Computed values

We ran ωB97X-D3(BJ) on gaseous PtMe3(NH2)⁻ (doublet, anion of: amidotrimethylplatinum) and found that its max. Hirshfeld spin population per Me ligand is 0.06 and its net spin population on the amido moiety in the Hirshfeld scheme is 0.32.
We ran HSE06 on r2SCAN geometries on Si-site Sc at the Si-core Frank partial dislocation of vacancy character in silicon carbide (SiC) (P63mc, #186) (4H polytype, b = 1/4[0001], ξ along ⟨11-20⟩, faulted (0001) plane, lowest-energy core among those searched, 12.3 Å line length per defect) (remark: not checked against measurements) and found that its equilibrium charge state q at the dislocation core for E_F = E_VBM + E_g/2 is 0.00 e, its stable q (bulk site, E_F − E_V = E_g/2) is -1 e, its charge transition level ε(+1/0) at the dislocation core, relative to the bulk VBM is 1.31 eV, its charge transition level ε(0/-1) at the dislocation core, relative to the bulk VBM is 1.86 eV and its (0/-1) transition level above the bulk valence band maximum for the defect in bulk material is 0.45 eV.
We ran r2SCAN meta-GGA on threefold-coordinated Si atom bonded to two N and one O, close to the Si4O5N2/Si(001) interface (1.9 Å into the amorphous Si4O5N2 from interface 1, total charge 0, reaction: Si-Cl + H2O → Si-OH + HCl) (remark: one path at one site in one model; more than one step, with one saddle converged; only H's modes are counted, with one too many at the saddle; not checked against measurements) and found that its zero-point vibrational energy (ZPVE) correction to the forward barrier height, with H is 0.016 eV, its zero-point energy contribution to the forward reaction barrier for deuterium is 0.011 eV, its change in reverse barrier height due to zero-point energy, H case is 0.113 eV, its zero-point energy correction to the reverse barrier for deuterium is 0.080 eV, its zero-point vibrational energy (ZPVE) correction to the energy of reaction, with H is -0.097 eV and its ZPE correction to the reaction energy (D) is -0.069 eV.
When SiH2Cl2* → SiHCl2* + H* on Ni/Si-terminated NiSi(111) with 1.9 (Cp) per nm² already adsorbed (supercell area of 1.54 nm²) is calculated with r2SCAN+rVV10//rev-vdW-DF2 (remark: not checked against measurements; an adsorbed state may be short-lived), the Δ_rE for separately adsorbed species is -1.54 eV.
When the 14 O atoms (those within 4 Å of the defect) at an O vacancy holding one H (charge -1; as H on metal; the missing O was bonded to 2 In and 2 Zn; nearest metals Zn at 1.8 Å, Zn at 2.0 Å, In at 2.1 Å, In at 2.6 Å and Zn at 3.8 Å) in amorphous InGaZnO4 is calculated with r2SCAN meta-GGA (remark: not checked against measurements; a learned potential made the glass; it may ionize in a larger cell; metals trap two of the electrons, and in HSE06 such forms are almost never as stable as charge +1; without the cell's charged background, about 0.2 eV higher per unit of positive charge), the mean O 1s binding energy shift in the initial-state approximation, relative to the same atoms without the defect is 0.02 eV.
When the reaction Ru(CH2CHCH2)2(cod)* → Ru(CH2CHCH2)2* + cod* on Ru(0001) precovered with 7.5 NH per nm² (1.59 nm² cell, cod: 1,5-cyclooctadiene) is calculated with optB88-vdW//rev-vdW-DF2 (remark: the same calculation in rev-vdW-DF2 missed its lab check on clean surfaces' barriers; the layer has a lower arrangement that the search missed), the forward barrier E_a,fwd, referenced to the adsorbed reactant is 2.34 eV and the apparent activation energy relative to the gas-phase reactant is 1.28 eV.
We ran PBE0-D3(BJ)//ωB97X-D3(BJ) on the gas-phase protolysis Ga(C2H5)3 + CH3SH → Ga(C2H5)2(CH3S) + C2H6 (remark: the same calculation in ωB97M-V missed its lab check on activation energies) and found that its ΔH‡ (298 K, singlet path, vs. separated reactants) is 17.1 kJ/mol.
We ran rev-vdW-DF2//r2SCAN+rVV10 on the etch step O2(g) → 2 O (each on 2 C) (O2 breaking its O-O bond) on free sheet of graphene (1.30 nm² supercell) (remark: not checked against measurements; a lower path may exist) and found that its barrier height measured from the adsorbed state is 3.07 eV, its transition state energy with respect to the separated reactants is 2.96 eV, its reverse activation barrier, E_a,rev is 1.32 eV and its overall activation barrier (maximum energy increase from any state to a subsequent one) is 3.07 eV.
We ran r2SCAN ΔSCF on an O atom (neighbours Ga at 1.86 Å (which has 4 O), Zn at 2.01 Å (3 O), Zn at 2.05 Å (4 O), Zn at 2.15 Å (4 O); 2.57 Å from the defect) at an O vacancy with one H 3.9 Å away (charge -1; as H on metal; the missing O was bonded to 1 Ga and 3 Zn; the metals nearest to the vacant site are Zn at 1.5 Å, Zn at 1.6 Å, Zn at 1.8 Å, Zn at 2.0 Å and Zn at 3.3 Å) in amorphous gallium-zinc oxide (1:2 Ga:Zn) (remark: not checked against measurements; a learned potential made the glass; metals trap two of the electrons, and in HSE06 such forms are almost never as stable as charge +1; without the cell's charged background, about 0.2 eV higher per unit of positive charge) and found that its core-electron binding energy shift ΔCEBE of O 1s from the O mean in the defect-free film is 0.15 eV.
When a Zn atom (bonded to 4 O at 1.91 to 1.97 Å) in amorphous indium-zinc oxide (1:3 In:Zn) (defect-free, melt-quenched sample 7) is calculated with HSE06 on r2SCAN geometries (remark: such values missed their lab check; a learned potential made the glass), the zinc-67 quadrupolar coupling C_Q is -16.2 MHz.
We ran RPBE on r2SCAN geometries on the recoil ejection of Co from the surface of bare Co(0001) (kick 50° from the outward normal at a random open azimuth to the Co atom, which has 9 Co-Co bonds to the surface and is outermost, 0.63 nm² cell at 0 K) (remark: the same calculation in r2SCAN missed its lab check on differences between elements' cohesive energies) and found that its single-point removal energy of neutral Co with no geometry optimization is 5.46 eV.
We ran LAK on r2SCAN geometries on an O atom (bonded to 1 Ga and 3 Zn; 3.14 Å from the defect) at an O vacancy holding one H (charge +1; as H on metal; the missing O was bonded to 4 Zn; nearest metals Zn at 1.8 Å, Zn at 1.9 Å, Zn at 2.6 Å, Zn at 2.7 Å and Zn at 3.1 Å) in amorphous Ga-Zn oxide (Ga:Zn = 1:5) (remark: such values missed their lab check; a learned potential made the glass) and found that its ¹⁷O NMR quadrupolar coupling parameter C_Q is -3.39 MHz.
When the gas-phase abstraction Co(Me-amd)2 + OH → Co(CH3NC(CH2)NCH3)(Me-amd) + H2O (Me-amd: N,N'-dimethylacetamidinate) is calculated with transition-state theory with Eckart tunneling on r2SCAN-D4//ωB97X-D3(BJ) (remark: not checked against measurements; overstated, as the saddle lies below the reactants), the log₁₀ of the rate coefficient in cm³ molecule⁻¹ s⁻¹ at 100 °C in the high-pressure limit is -9.3, the log₁₀ of the rate coefficient in cm³ molecule⁻¹ s⁻¹ at 200 °C in the high-pressure limit is -9.2, the log₁₀ of the rate coefficient in cm³ molecule⁻¹ s⁻¹ at 300 °C in the high-pressure limit is -9.2 and the log₁₀ of the rate coefficient in cm³ molecule⁻¹ s⁻¹ at 400 °C in the high-pressure limit is -9.2.
We ran harmonic transition-state theory on RPBE//rev-vdW-DF2 on the surface reaction MoO2I2_ads → MoOI2_ads + O_ads on Mo(321) with 10.8 × 10¹⁴ cm⁻² of preadsorbed H (supercell area of 1.11 nm²) (remark: the layer rearranges into a higher form than its reference, and a lower one may exist; may be too fast, as any rise to the separated fragments isn't counted) and found that its base-10 logarithm of the reaction probability per incident gas molecule at 300 °C, if not blocked by the layer is 0.0.
When the reaction CoCp(CO)2* → CoCp(CO)* + CO* on Co/Si-terminated CoSi(100) precovered with 6.4 Cl per nm² (supercell area of 1.56 nm²) is calculated with optB88-vdW//rev-vdW-DF2 (remark: the same calculation in rev-vdW-DF2 missed its lab check on clean surfaces' barriers; the barrier may be too high, as the path starts above the reactants' lowest state), the coverage-induced shift of the transition-state energy from its clean-surface value, both relative to the gas phase is 1.53 eV.
When a neutral S atom on C's site in H-covered diamond(110) (1.07 nm² cell) is calculated with RPBE//r2SCAN+rVV10 (remark: r2SCAN+rVV10 missed its lab check; a carrier lies partly on the slab's underside; includes a rearrangement of the surface; its electronic state is in doubt; the reference's carrier lies at the surface, so it depends on that one's depth), the segregation energy from the fifth atomic layer to the top atomic layer, with that site's H gone to the gas as ½ H2 (negative if favourable) is -6.13 eV.
We ran HSE06 hybrid DFT on substitutional C on the O site in m-zirconium oxide (O site surrounded by 3 Zr atoms averaging 2.09 Å away, m_tot(q = +2) = 2 μB, m_tot(q = +1) = 1 μB, q = +1 not in its ground-state configuration) (remark: one charge is never the lowest (negative U); the spin is unsure; the host also self-traps holes; such values missed their lab check) and found that its PL FWHM (0 K, hole capture, initial charge +1) is 0.55 eV.
When N on O's site next to a vacancy of Mg in MgO (Fm-3m) (charge -1, spin 1, about C2v symmetry) is calculated with r2SCAN on HSE06 geometries, the net unpaired spin on all magnesium atoms combined is 0.06 electrons, the net unpaired spin on all nitrogen atoms combined is 1.57 electrons and the net unpaired spin on all oxygen atoms combined is 0.38 electrons.
When substitutional Os on the Cd site in cadmium telluride (CdTe) (total magnetic moment 0 μB for q = +2 and 1 μB for q = +1) is calculated with DD-r2SCAN, the E(1+/2+) - E_VBM is 0.54 eV and the E_CBM - E(1+/2+) is 1.26 eV.
We ran HSE06 on r2SCAN+rVV10 geometries on Y-doped antipolar orthorhombic Pbca ZrO2 with 12.5% Y on the cation sites and 3.12% charge-compensating O vacancies on the O sites (epitaxial constraint: polar phase (111), biaxial strain 0%, orientation of lowest energy for this phase, 1 SQS, Zr28Y4O62) (remark: not checked against measurements) and found that its calculated VBM–CBM gap (counting any defect levels) is 5.24 eV.
We ran RPBE//rev-vdW-DF2 on the reaction Ni(tmeda)Cl* + AlH(CH3)2Cl* → Ni(tmeda)(CH3)Cl* + AlH(CH3)Cl* on Al-terminated Ni2Al3(10-11) (tmeda: tetramethylethylenediamine) (remark: the barrier may be far too high, as the path may not begin at the reactant's lowest pose) and found that its barrier height from the separately adsorbed reactants is 1.93 eV.
When an ordered monolayer of the phosphonic acid C4H11O3P (R-PO(OH)2 → RPO3* + H2, R = butyl) on pristine Al(111) (1-molecule cell, 4.84 molecules/nm²) is calculated with BEEF-vdW on rev-vdW-DF2 geometries (remark: not checked against measurements; a thicker slab binds a little more weakly; the molecules pull a cation off the surface, and may etch it), the reaction energy per molecule relative to the uncoated surface and gas-phase molecules (negative = favorable) is -3.91 eV.
We ran harmonic transition-state theory on rev-vdW-DF2 on SiH3N(CH3)2(ads) → N(CH3)2(ads) + SiH3(ads) on Si-terminated WSi2(112) (tetragonal phase) precovered with 6.4×10¹⁴ Br atoms/cm² (supercell area of 1.24 nm²) (remark: this method missed its lab check on clean surfaces' barriers; the surface itself rearranges; the layer has a lower arrangement that the search missed; may be too fast, as any rise to the separated fragments isn't counted) and found that its log10 of the rate constant of the forward reaction in s⁻¹ at 200 °C is -9.1, its log10 of the rate constant of the forward reaction in s⁻¹ at 300 °C is -5.8 and its log10 of the rate constant of the forward reaction in s⁻¹ at 400 °C is -3.5.
We ran r2SCAN meta-GGA on an O atom (bonded to 1 Ga and 2 Zn; 3.41 Å from the defect) at an O vacancy holding two H (charge +2; as one H on metal and a hydroxyl; the missing O was bonded to 2 Ga and 1 Zn; nearest metals Zn at 1.7 Å, Ga at 1.8 Å, Ga at 3.0 Å, Ga at 3.1 Å and Ga at 3.6 Å) in amorphous gallium-zinc oxide (1:1 Ga:Zn) (remark: such values missed their lab check; a learned potential made the glass; includes a lasting rearrangement of the glass) and found that its ¹⁷O NMR quadrupolar coupling parameter C_Q is 5.14 MHz and its EFG tensor asymmetry is 0.41.
We ran HSE06 hybrid DFT on substitutional Au in germanium (Ge) (at the measured lattice, charge 0, spin 1/2, about Cs symmetry, nucleus: Au with 4 Ge at 2.42 to 2.48 Å, part of the defect, 2.48 Å from the atom with the most spin) (remark: transition-metal guests' couplings missed their lab check; sensitive to the k-mesh; rough, as it's sensitive to the k-mesh; the orbital term is left out, and may be large) and found that its ¹⁹⁷Au isotropic hyperfine coupling constant is -30.7 MHz and its axial hyperfine constant b of the ¹⁹⁷Au nucleus (where A∥ = a + 2b) is 13.6 MHz.
When a Si vacancy near the interface of Al2O3 on Si(001) (0.2 Å into the Si from interface 1, the upper (001) face of Si against Al2O3, at a site bonded to 2 O + 2 Si) is calculated with TASK (remark: one site in one model; one charge is only metastable; includes a wider rearrangement of the stack; its rebonding leaves an atom further out short of a bond; not converged with the cell's size; the same calculation in HSE06 missed its lab check), the defect level (0/-1) above E_V of silicon is 1.77 eV.
When an O atom (bonded to 2 In and 1 Ga; to 3 In and 1 Ga without the defect; 3.80 Å from the defect) at interstitial H (charge +1; as a hydroxyl; nearest metals In at 2.5 Å, In at 2.5 Å, In at 2.6 Å, In at 3.1 Å and Ga at 3.3 Å) in amorphous In-Ga-Zn-O (In:Ga:Zn = 3:2:1) is calculated with r2SCAN meta-GGA (remark: not checked against measurements; a learned potential made the glass; without the cell's charged background, about 0.2 eV higher per unit of positive charge; with the core hole its sign may differ), the ΔE_B(O 1s, initial state) with respect to the pristine-film O average is 0.41 eV and the initial-state ΔBE(O 1s) vs. the same atom without the defect is 0.11 eV.
When the reaction CH3OH* → CH3* + OH* on Rh(211) precovered with 1.7 hfac per nm² (1.78 nm² cell, hfac: hexafluoroacetylacetonate) is calculated with harmonic transition-state theory on rev-vdW-DF2 (remark: this method missed its lab check on clean surfaces' barriers; the layer has a lower arrangement that the search missed; the search may have missed a lower arrangement of the layer; any barrier to entering the layer is left out), the base-10 logarithm of the reaction probability per incident gas molecule at 300 °C, if not blocked by the layer is -5.3.
We ran HSE06 on r2SCAN geometries on an O atom (bonded to 2 Ga and 1 Zn; 3.75 Å from the defect) at interstitial H (charge +1; as a hydroxyl; nearest metals Ga at 2.4 Å, Ga at 2.6 Å, Zn at 2.6 Å, Ga at 2.6 Å and Zn at 3.2 Å) in amorphous gallium-zinc oxide (2:1 Ga:Zn) (remark: such values missed their lab check; a learned potential made the glass) and found that its ¹⁷O NMR quadrupolar coupling parameter C_Q is 4.74 MHz.
When the Sc_Si defect 3.8 Å beneath the Co/Si-terminated (110) surface of CoSi2 is calculated with rev-vdW-DF2, the perpendicular height of scandium measured from the outermost atoms of the clean surface is -3.68 Å, the off-center displacement of Sc is 0.12 Å, the shortest Sc–Co distance is 2.42 Å, the shortest Sc–Si distance is 2.73 Å, the Bader charge on Sc is 1.32 e and the maximum atomic displacement d_max in the host is 0.24 Å.
When substitutional Mn on the Ge site in cristobalite-like germanium diselenide (I-42d, #122) is calculated with r2SCAN+rVV10 with HSE06 band edges (remark: this method missed its lab check on levels), the zero-phonon transition energy for hole capture by the q = -2 defect is 1.56 eV, the Franck–Condon relaxation energy on hole trapping by the -2 charge state is 0.24 eV, the average vibrational quantum for hole capture by a center of charge -2 is 24 meV, the lower limit on the Huang–Rhys factor for hole capture by a center of charge -2 is 9.8, the classical barrier for nonradiative hole capture in charge state -2 is 1.86 eV and the PL FWHM (300 K, hole capture, initial charge -2) is 0.27 eV.
When a complex of substitutional N on the O site and substitutional Ca on the Y site in cubic yttrium(III) oxide (Ia-3, #206) (charge -1, spin 1/2, on the Y site with 6 O at a mean 2.28 Å, about C1 symmetry, nucleus: O with 3 Y at 2.23 to 2.29 Å and 1 Ca at 2.31 Å, 3.03 Å from the atom with the most spin) is calculated with r2SCAN on HSE06 geometries (remark: in a test radical the isotropic part was over 25% off the all-electron value), the ¹⁷O isotropic hyperfine coupling constant is -5.09 MHz and the electron–nuclear dipolar coupling constant T for ¹⁷O (A∥ = A_iso + 2T) is -3.31 MHz.